Simulation summary

Compound  Space group  Method  Remark  ΔE_mix vs. I-42m RbTl2NbSe4 and I-42m RbTl2TaSe4 [meV/atom]
Rb2Tl4TaNbSe8  P-42m, No. 111  PET-OMat-S (machine-learned potential)  doubtful: the cell and its end members may not have kept one structure  0.039